DFT results

transformation of Si(OH)₃(N(SiH₃)₂) into Si(OH)₃(OC(O)(CH₃)) by aqueous CH₃COOH with release of SiH₃(NHSiH₃), 1 mol dm⁻³ in pure water, undissociated forms, no explicit solvent | ωB97M-V/C-PCM//B3LYP-D4 (remark: checked against only a few measurements) | Gibbs free energy of reaction at 25 °C -18.8 kJ mol⁻¹